DFT results

the gas-phase dissociative ionization e⁻ + Mo(MeCp)(CO)2(NO) → Mo(MeCp)(CO)(NO) + CO⁺ + 2 e⁻ was studied in B2GP-PLYP-D3(BJ)//ωB97X-D3(BJ) (remark: not checked against measurements), where its 0 K thermochemical limit for the reaction equals 16.32 eV. Within r2SCAN-D4//ωB97X-D3(BJ), the gas-phase dissociative electron attachment e⁻ + InCl3(OMe2) → InCl2(OMe2) + Cl⁻ (remark: not checked against measurements) is found to have a 0 K thermochemical limit for the reaction of 0.32 eV. the gas-phase ion-pair formation e⁻ + Si(iBu)F3 → Si(iBu)F2⁺ + F⁻ + e⁻ was studied in ωB97M-V//ωB97X-D3(BJ) (remark: not checked against measurements), where its 0 K thermochemical limit for the reaction equals 10.63 eV. the gas-phase electron-impact dissociative ionization GaH2I + e⁻ → H⁺ + GaHI + 2e⁻ was studied in ωB97M-V//ωB97X-D3(BJ) (remark: not checked against measurements), where its 0 K thermochemical limit for the reaction equals 16.69 eV. the gas-phase dissociative ionization e⁻ + IrBr3 → IrBr2⁺ + Br + 2 e⁻ was studied in CCSD(T)//ωB97X-D3(BJ) (remark: not checked against measurements; a ground state's spin is unsure), where its 0 K thermochemical limit for the reaction equals 11.67 eV. Within PBE0-D3(BJ)//ωB97X-D3(BJ), the gas-phase dissociative ionization e⁻ + AuCl(PH3) → Au(PH3)⁺ + Cl + 2 e⁻ (remark: not checked against measurements) is found to have a 0 K thermochemical limit for the reaction of 10.99 eV. the F-loss channel forming HfF3(C2H4)⁻ in DEA to gaseous HfF4(C2H4) was studied in PBE0-D3(BJ)//ωB97X-D3(BJ) (remark: not checked against measurements), where its 0 K thermochemical limit for the reaction equals 4.05 eV. Within ωB97M-V//ωB97X-D3(BJ), the gas-phase dissociative ionization e⁻ + CoBr(CO)2 → CoBr(CO) + CO⁺ + 2 e⁻ (remark: not checked against measurements) is found to have a 0 K thermochemical limit for the reaction of 15.06 eV. Within ωB97M-V//ωB97X-D3(BJ), the gas-phase dissociative ionization e⁻ + NbCl5(PH3) → NbCl5 + PH3⁺ + 2 e⁻ (remark: not checked against measurements) is found to have a 0 K thermochemical limit for the reaction of 10.39 eV. Within B2GP-PLYP-D3(BJ)//ωB97X-D3(BJ), the gas-phase dissociative electron attachment e⁻ + Si(CH2Ph)Cl3 → SiCl3⁻ + CH2Ph (remark: not checked against measurements; spin-contaminated) is found to have a 0 K thermochemical limit for the reaction of 0.74 eV. the gas-phase ion-pair formation e⁻ + TaO(NH2) → TaO⁺ + NH2⁻ + e⁻ was studied in r2SCAN-D4//ωB97X-D3(BJ) (remark: not checked against measurements), where its 0 K thermochemical limit for the reaction equals 11.36 eV. Within B2GP-PLYP-D3(BJ)//ωB97X-D3(BJ), dissociative ionization of gas-phase POBr by electron impact to give PBr⁺ + O + 2e⁻ (remark: not checked against measurements) is found to have a 0 K thermochemical limit for the reaction of 15.30 eV. Within B2GP-PLYP-D3(BJ)//ωB97X-D3(BJ), the gas-phase dissociative ionization e⁻ + SiCl2(NMe3) → SiCl2⁺ + NMe3 + 2 e⁻ (remark: not checked against measurements) is found to have a 0 K thermochemical limit for the reaction of 10.72 eV. Within B2GP-PLYP-D3(BJ)//ωB97X-D3(BJ), the gas-phase dissociative ionization e⁻ + Hdmpd → CH3CCHC(CH2)CH3 + CH3⁺ + 2 e⁻ (parent molecule: 2,4-dimethyl-1,3-pentadiene) (remark: this method's mean absolute error is over its lab check's limit) is found to have a 0 K thermochemical limit for the reaction of 13.79 eV. the gas-phase dissociative ionization e⁻ + SiCl2(NiPr2) → SiCl(NiPr2) + Cl⁺ + 2 e⁻ was studied in B2GP-PLYP-D3(BJ)//ωB97X-D3(BJ) (remark: not checked against measurements), where its 0 K thermochemical limit for the reaction equals 15.59 eV. the gas-phase ion-pair formation e⁻ + ZnMe(NHMe) → ZnMe⁻ + NHMe⁺ (rearranged) + e⁻ was studied in B2GP-PLYP-D3(BJ)//ωB97X-D3(BJ) (remark: not checked against measurements), where its 0 K thermochemical limit for the reaction equals 8.43 eV. the gas-phase ion-pair formation e⁻ + Zr(MeCp)Me(OMe) → Zr(MeCp)Me⁺ + OCH3⁻ + e⁻ was studied in B2GP-PLYP-D3(BJ)//ωB97X-D3(BJ) (remark: not checked against measurements), where its 0 K thermochemical limit for the reaction equals 9.35 eV. Within CCSD(T)//ωB97X-D3(BJ), the gas-phase ion-pair formation e⁻ + CuO2 → CuO⁺ + O⁻ + e⁻ (remark: not checked against measurements; a ground state's spin is unsure) is found to have a 0 K thermochemical limit for the reaction of 10.42 eV. Within B2GP-PLYP-D3(BJ)//ωB97X-D3(BJ), the gas-phase ion-pair dissociation e⁻ + WF3Cl3 → WF2Cl3⁺ + F⁻ + e⁻ (remark: not checked against measurements) is found to have a 0 K thermochemical limit for the reaction of 9.31 eV. Within ωB97M-V//ωB97X-D3(BJ), the gas-phase dissociative electron attachment e⁻ + CoCp(CO)2 → Co(CO)2⁻ + Cp (remark: not checked against measurements; unsure, as CCSD(T) disagrees; the double hybrid and the other functionals disagree; a ground state's spin is unsure; spin-contaminated) is found to have a 0 K thermochemical limit for the reaction of 2.64 eV. the gas-phase dissociative electron attachment e⁻ + AlMe2(OH) → AlMe2⁻ + OH was studied in B2GP-PLYP-D3(BJ)//ωB97X-D3(BJ) (remark: not checked against measurements), where its 0 K thermochemical limit for the reaction equals 4.79 eV. Within ωB97M-V//ωB97X-D3(BJ), the gas-phase electron-impact dissociative ionization MgF2 + e⁻ → F⁺ + MgF + 2e⁻ (remark: not checked against measurements) is found to have a 0 K thermochemical limit for the reaction of 23.42 eV. Within CCSD(T)//ωB97X-D3(BJ), the reaction ClF5(g) + e⁻ → ClF4(g) + F⁻(g) (remark: not checked against measurements) is found to have a 0 K thermochemical limit for the reaction of -1.58 eV. Within PBE0-D3(BJ)//ωB97X-D3(BJ), the reaction SnHBr3(g) + e⁻ → SnBr3(g) + H⁻(g) (remark: not checked against measurements) is found to have a 0 K thermochemical limit for the reaction of 2.08 eV. Within B2GP-PLYP-D3(BJ)//ωB97X-D3(BJ), the gas-phase dissociative electron attachment e⁻ + P(tBu)Cl2 → P(tBu)Cl⁻ + Cl (remark: not checked against measurements) is found to have a 0 K thermochemical limit for the reaction of 2.20 eV. the ionizing electron–MoO(NH2) collision in the gas phase that yields the MoO cation, a neutral NH2 fragment and 2 free electrons was studied in PBE0-D3(BJ)//ωB97X-D3(BJ) (remark: not checked against measurements; a ground state's spin is unsure), where its 0 K thermochemical limit for the reaction equals 11.54 eV. Within B2GP-PLYP-D3(BJ)//ωB97X-D3(BJ), the gas-phase dissociative ionization e⁻ + YH(vinyl)2 → Y(vinyl)2⁺ + H + 2 e⁻ (remark: not checked against measurements) is found to have a 0 K thermochemical limit for the reaction of 8.35 eV. the gas-phase dissociative electron attachment e⁻ + SiBr(NMe2) → Si(NMe2)⁻ + Br was studied in r2SCAN-D4//ωB97X-D3(BJ) (remark: not checked against measurements; a ground state's spin is unsure), where its 0 K thermochemical limit for the reaction equals 3.51 eV. Within r2SCAN-D4//ωB97X-D3(BJ), the gas-phase dissociative electron attachment e⁻ + SnMe3(CH2SiMe3) → SnMe2(CH2SiMe3) + CH3⁻ (remark: not checked against measurements) is found to have a 0 K thermochemical limit for the reaction of 2.81 eV. the gas-phase dissociative ionization e⁻ + Ru(chd)(CO)3 → Ru(CO)3⁺ + chd + 2 e⁻ (chd: 1,3-cyclohexadiene) was studied in PBE0-D3(BJ)//ωB97X-D3(BJ) (remark: not checked against measurements), where its 0 K thermochemical limit for the reaction equals 10.24 eV. Within PBE0-D3(BJ)//ωB97X-D3(BJ), the gas-phase electron-impact dissociative ionization SO2H2 + e⁻ → O⁺ + S(O)H2 + 2e⁻ (remark: not checked against measurements) is found to have a 0 K thermochemical limit for the reaction of 18.17 eV. dissociative ionization of gas-phase Si2H5Cl by electron impact to give Si2H5⁺ + Cl + 2e⁻ (parent molecule: chlorodisilane) was studied in r2SCAN-D4//ωB97X-D3(BJ) (remark: not checked against measurements), where its 0 K thermochemical limit for the reaction equals 12.25 eV.